Calculated properties

Task: estimate the r²SCAN result for an O atom (bonded to 2 In and 1 Zn; 3.30 Å from the defect) at interstitial H (charge +1; as a hydroxyl; nearest metals In at 2.6 Å, Zn at 2.6 Å, In at 2.6 Å, In at 2.6 Å and In at 2.7 Å) in amorphous mixed oxide of indium, gallium and zinc in the atomic proportions 5:1:3 (remark: such values missed their lab check; a learned potential made the glass).
Answer: ¹⁷O QCC (C_Q) 4.08 MHz and asymmetry ηQ of the quadrupole coupling tensor 0.75

Task: estimate the binary-encounter-Bethe (BEB) theory on Hartree-Fock orbitals with an ωB97M-V threshold result for gaseous SiPhF2 (name: difluoro(phenyl)silicon) (remark: not checked against measurements).
Answer: total ionisation cross section σ_ion for 10 eV electrons 0.201 Å², total ionisation cross section σ_ion for 12 eV electrons 0.921 Å², total ionisation cross section σ_ion for 15 eV electrons 2.18 Å², total ionisation cross section σ_ion for 20 eV electrons 4.93 Å², total ionisation cross section σ_ion for 30 eV electrons 9.93 Å² and total ionisation cross section σ_ion for 50 eV electrons 14.5 Å²

Task: estimate the HSE06 result for tetragonal (P42/nmc) HfO2 with Y on 12.5% of the cation sites and compensating vacancies on 3.12% of the O sites, with the dopants filling adjacent cation planes in turn, normal to the polar phase's a axis (stress-free, Hf28Y4O62 cell) (remark: not checked against measurements; the tetragonal cell is distorted, and is tetragonal only on average).
Answer: mean optical dielectric constant 4.32

Q: What does RPBE give for a single Cu atom adsorbed at the B step edge (triangular microfacet) of Rh(111) (remark: the same calculation in r2SCAN+rVV10 missed its lab check on barriers)?
A: The terrace hopping barrier, upper terrace is 0.109 eV, the diffusion barrier for hopping along the lower step edge is 0.428 eV, the hopping barrier for interlayer transport down the step, measured from the upper-edge site is 0.434 eV, the additional step-edge barrier for hopping down, taken as descent saddle energy minus terrace saddle energy is 0.346 eV, the step-edge exchange barrier for downward transport, referenced to the adatom at the upper edge is 0.654 eV and the ES barrier for descent by exchange, E_saddle(step) − E_saddle(terrace) is 0.566 eV.

Q: What does r²SCAN give for a Zn atom (bonded to 4 O; 3.62 Å from the defect) at an O vacancy holding one H (charge -1; as H on metal; the missing O was bonded to 1 In, 1 Ga and 1 Zn; nearest metals Zn at 1.9 Å, In at 2.2 Å, Ga at 2.4 Å, Ga at 3.0 Å and Ga at 3.4 Å) in amorphous In-Ga-Zn oxide (In:Ga:Zn = 2:1:1) (remark: not checked against measurements; a learned potential made the glass; metals trap two of the electrons, and in HSE06 such forms are almost never as stable as charge +1; includes a lasting rearrangement of the glass; without the cell's charged background, about 0.2 eV higher per unit of positive charge; with the core hole its sign may differ)?
A: The initial-state Zn 1s core-level shift (CLS) from the mean Zn binding energy in the defect-free film is -0.20 eV and the initial-state Zn 1s core-level binding energy shift relative to the same atom in the defect-free structure is -0.27 eV.

Task: estimate the LAK on r2SCAN geometries result for an O atom (bonded to 1 In, 1 Ga and 1 Zn; 2.74 Å from the defect) at an O vacancy holding one H (charge +1; as H on metal; the missing O was bonded to 1 In, 1 Ga and 1 Zn; nearest metals Ga at 2.0 Å, Zn at 2.0 Å, In at 2.5 Å, Zn at 3.2 Å and In at 3.4 Å) in amorphous InGaZnO4 (remark: such values missed their lab check; a learned potential made the glass).
Answer: ¹⁷O QCC (C_Q) 4.93 MHz

Task: estimate the r2SCAN+rVV10 result for a C atom (bonded to 2 H, O and C) of intact adsorbed EtOH on clean (100) surface of TiN (coverage 0.86 per nm²).
Answer: min. C-H bond distance 1.09 Å, largest bond length d(C–H) 1.10 Å, bond distance R(C–O) 1.44 Å, d_C-C 1.51 Å and height relative to the topmost heavy atom of the surface before adsorption 3.1 Å

Q: What does r2SCAN+rVV10//rev-vdW-DF2 give for an adlayer of CH3O on the Al-terminated (110) surface of Al3Ta (1.4 nm² cell) (remark: not checked against measurements; the surface itself rearranges; may be far too high, as forms that rebuild the surface were set aside)?
A: The adlayer formation energy per adsorbate at 11.5 nm⁻², from CH4(g), H2O(g) and H2(g) is 0.02 eV and the adlayer formation energy per adsorbate at 12.9 nm⁻², from CH4(g), H2O(g) and H2(g) is 0.17 eV.

Task: estimate the r2SCAN+rVV10 result for the reaction MgCl2(NH3)* + NH3(g) → MgCl2(NH3)2* at a top Mg atom (originally bonded to 5 O) on clean (100) surface of MgO (1.41 nm² cell) (remark: not checked against measurements; a state may be metastable).
Answer: reaction energy of the ligand uptake step -0.63 eV

Task: estimate the r²SCAN result for the magnesium-hydrogen pair (Mg(Si)–H(i)) in beta-Si3N4 [No. 176] (charge -1).
Answer: QTAIM charge of a single N atom 1.2 Å away from the defect centre -2.08 e, QTAIM charge of a single N atom 2.0 Å away from the defect centre -2.29 e, QTAIM charge of a single N atom 2.3 Å away from the defect centre -2.29 e, mean Bader charge per atom for 3 Si atoms lying 2.5 Å from the defect center 3.08 e, QTAIM charge of a single N atom 2.5 Å away from the defect centre -2.29 e and QTAIM charge of a single N atom 2.8 Å away from the defect centre -2.29 e

Q: What does PBE0-D3(BJ)/SMD//B3LYP-D4 give for the aqueous reaction of H3PO4 with Si(NH2)2(OH)–NHSiH3 (a molecular model of silicon nitride) to cleave the Si–N linkage (3 further explicit waters, etchant at 1 mol/L, an alternative to the lowest path found, associative path) (remark: this method missed its lab check; ωB97M-V's Si-N barriers are far below those from measured etch rates)?
A: The Gibbs free energy barrier at 25 °C (largest rise from the reactants or any preceding minimum) is 51.1 kJ mol⁻¹.

Q: What does harmonic transition-state theory on r2SCAN+rVV10//rev-vdW-DF2 give for the elementary step (CH3)2NNH2* + * → N(CH3)2* + NH2* on Cu(111) (remark: the same calculation in rev-vdW-DF2 missed its lab check on barriers)?
A: The lg(k_fwd/s⁻¹) at 200 °C is 5.7, the lg(k_fwd/s⁻¹) at 300 °C is 7.1, the lg(k_fwd/s⁻¹) at 400 °C is 8.1, the log10 of the backward rate constant in site⁻¹ s⁻¹ at 300 °C and unit coverages is -0.2 and the common logarithm of the reaction probability per molecule striking the surface from the gas at 300 °C is -0.6.

Q: What does r2SCAN+rVV10 give for a ferroelectric Pca2_1 ZrO2(001) film sandwiched between N-terminated TaN(111) electrodes under short-circuit conditions (8 cation planes thick, rock-salt TaN strained to fit the film, abrupt single-domain model, polarization counted from cubic fluorite, polarity named as it started, at the interface that the polarization points toward) (remark: not checked against measurements; the film didn't stay uniform, so its phase and any polarization are only the starting ones; an electrode reconstructed; the film reconstructed here)?
A: The interlayer spacing between the last cation layer of the film and the first electrode layer is 1.89 Å, the out-of-plane buckling of the electrode's atomic layer adjacent to the film is 0.29 Å, the Q_Bader/A of the electrode's nearer half is -3.83 e/nm², the average Bader charge of the film's outermost O atoms is -1.27 e and the z(outermost O) − z(outermost cations) in the film (z pointing outward) is 0.22 Å.

Task: estimate the PBEsol result for Sn replacing Cu at the (101)[010] STGB in θ-CuAl2 (one solute atom per 0.92 nm²) (remark: not checked against measurements; a lower structure of the clean boundary exists).
Answer: E_seg,min (from a substitutional site in bulk CuAl2, negative if bound) -0.27 eV

Task: estimate the HSE06 + transition-state theory with r2SCAN prefactors result for one H trapped in an O vacancy in amorphous Ga2O3 (mean over sites) (remark: a learned potential made the glass; not checked against measurements).
Answer: lg(k/s⁻¹) for the lowest-barrier H jump from metal to metal at 100 °C in charge state +1 -8.4, lg(k/s⁻¹) for the lowest-barrier H jump from metal to metal at 250 °C in charge state +1 -2.1 and lg(k/s⁻¹) for the lowest-barrier H jump from metal to metal at 400 °C in charge state +1 1.3

Task: estimate the ωB97M-V without VV10//ωB97X-D3(BJ) result for gaseous NbF4(NCO) (name: tetrafluoro(isocyanato)niobium).
Answer: μ 0.93 D

Task: estimate the LAK on r2SCAN geometries result for an In atom (bonded to 4 O and 1 H; to 4 O without the defect; 2.18 Å from the defect) at interstitial H (charge -1; as H on metal; nearest metals In at 1.8 Å, In at 2.2 Å, Zn at 2.4 Å, In at 2.5 Å and In at 3.1 Å) in amorphous mixed oxide of indium, gallium and zinc in the atomic proportions 4:2:3 (remark: such values missed their lab check, which had only other elements; a learned potential made the glass; usually not the lowest form at this charge).
Answer: quadrupole coupling constant C_Q of ¹¹⁵In 140 MHz

Q: What does PBEsol give for the band of the O-H stretch of hydrogen-bonded OH bonded to Hf (one mode per cell) on amorphous HfO2 with 6.7 OH per nm² (1.2 nm² cell) (remark: not checked against measurements; one small patch, and a learned potential made the glass)?
A: The IR intensity per cell with the field normal to the surface is 39 km/mol.

Task: estimate the r2SCAN+rVV10 result for a free-standing (111) slab of nonpolar orthorhombic (Pbcn) ZrO2 with 5 cation layers (indexed on a 5.0 × 5.6 × 5.2 Å cell, with 1 HF taken up on each face per 48 Å² cell) (remark: not checked against measurements; the Pbcn crystal isn't quite a minimum; it may have no barrier to the lower form; sensitive to the arrangement of H; only metastable).
Answer: absolute value of the vacuum-level discontinuity across the film 0.00 eV and ionisation energy change ΔIE from the bare film (bulk band-edge reference, two-face average) 0.40 eV

Task: estimate the ωB97M-V with measured sublimation enthalpies and rev-vdW-DF2's formation energy of the solid result for the reaction 6 AlH3(N(CH3)3)(g) + 1/2 [ScI3]2(g) → Al3Sc(s) + 3 AlI(g) + 6 N(CH3)3(g) + 9 H2(g) (remark: this method missed its lab check).
Answer: ΔrH(298 K) 5.14 eV

Task: estimate the ωB97X-D3(BJ) result for the transition state of the gas-phase protolysis Pt(MeCp)(CH3)3 + N2H4 → Pt(NH2NH)(CH3)3 + MeCpH (singlet path; MeCpH: 1-methylcyclopentadiene).
Answer: forming H–C bond length 1.18 Å and MBO of the forming H–C bond 0.74

Task: estimate the CCSD(T)//PBE0-D3(BJ) result for the gas-phase reaction SnH3(OiPr) → SnH4 + Me2CO (remark: not checked against measurements).
Answer: single-step barrier height in enthalpy at 298 K 209.4 kJ mol⁻¹

Task: estimate the r²SCAN result for interfacial W at coincident Mo(001)/TiN(001) (one solute atom per 0.79 nm², matched at 8:9 surface cells, rotated by 45°, TiN strained by -0.7% and -0.7%) (remark: not checked against measurements; an idealized interface, with no sites tried inside the TiN).
Answer: fracture-surface segregation energy of a solute in Mo, from a bulk substitutional site to the Mo fracture surface, negative if bound 0.02 eV

Task: estimate the harmonic transition-state theory on r2SCAN+rVV10//rev-vdW-DF2 result for the reaction MoH(Cp)* → Mo(Cp)* + H* on Si-terminated tetragonal MoSi2(112) (remark: the same calculation in rev-vdW-DF2 missed its lab check on barriers).
Answer: lg(k_fwd/s⁻¹) at 200 °C 12.5, lg(k_fwd/s⁻¹) at 300 °C 12.6, lg(k_fwd/s⁻¹) at 400 °C 12.7 and log10 of the backward rate constant in site⁻¹ s⁻¹ at 300 °C and unit coverages 4.7

Q: What does CCSD(T)//ωB97X-D3(BJ) give for the gas-phase dissociative electron attachment e⁻ + nHexNH2 → CH3CH2CH2CH2CH2CHNH2 + H⁻ (parent molecule: hexylamine) (remark: not checked against measurements)?
A: The thermochemical threshold at 0 K is 3.20 eV.

Task: estimate the ωB97M-V//ωB97X-D3(BJ) result for gaseous InI2⁻ (anion of: indium diiodide).
Answer: ground-state spin multiplicity (2S + 1) 1

Q: What does LAK on r2SCAN geometries give for an O atom (bonded to 1 In, 1 Ga and 2 Zn; 2.98 Å from the defect) at interstitial H (charge -1; as H on metal; nearest metals Zn at 1.6 Å, Ga at 2.2 Å, Zn at 2.7 Å, Ga at 2.9 Å and In at 3.0 Å) in amorphous In-Ga-Zn oxide (In:Ga:Zn = 1:3:2) (remark: such values missed their lab check; a learned potential made the glass; usually not the lowest form at this charge)?
A: The ¹⁷O QCC (C_Q) is 3.08 MHz.

Q: What does RPBE on r2SCAN+rVV10 geometries give for a shorted capacitor of polar (Pca21) Hf0.5Zr0.5O2 (001) between W(110) electrodes (8 cation planes thick, ordered alloy, bcc W strained to fit the film, abrupt single-domain model, polarization counted from cubic fluorite, with La in place of all the outermost cations and 1/2 O removed for each outermost cation at its top interface, polarized away from the top interface) (remark: not checked against measurements)?
A: The ΔΦBn (top interface, vs. stoichiometric interface) is 0.62 eV.

Q: What does PBEsol ΔSCF on HSE06 geometries give for an added F atom (bonded to 1 Zn at 2.05 Å and 1 In at 2.19 Å with an angle of 107°; 1.1 Å into the amorphous InGaZnO4 from the interface) at an O vacancy with added 2 F (charge 0; 2.0 Å into the amorphous InGaZnO4 from the interface) in a stack of model 2 of the amorphous SiO2/amorphous InGaZnO4 heterostructure (remark: atoms' shifts narrowly missed their lab check; one small model of the interface)?
A: The F 1s core-level binding energy referenced to the a-InGaZnO4 VBM (calibrated against one experimental line) is 683.15 eV.

Q: What does PBE0-D3(BJ)//ωB97X-D3(BJ) give for the gas-phase dissociation Ti(GeH3)Cl3 → Ti(GeH3)Cl2 + Cl (remark: not checked against measurements)?
A: The bond dissociation energy D_0 is 4.18 eV.

Task: estimate the PBEsol result for Fe-substituted Pbca ZrO2 (antipolar orthorhombic), Fe/(all cations) = 6.25%, compensating O vacancy site fraction = 1.56% (stress-free, one quasi-random Zr30Fe2O63 cell) (remark: not checked against measurements).
Answer: calculated bandgap (counting any defect levels) 1.01 eV

Task: estimate the HSE06-D3(BJ)//r2SCAN+rVV10 result for the reaction O-H* + butanal → O-(butanal·H)* on methyl-functionalized amorphous SiO2 (model of SiOCH) with 2.8 Si-CH3/nm² and 1.4 OH/nm² (1.45 nm² cell) (remark: not checked against measurements; one patch of a glass that a learned potential made; the slab may have a lower form).
Answer: ΔE_rxn (separated reactants → adsorbed products) -0.90 eV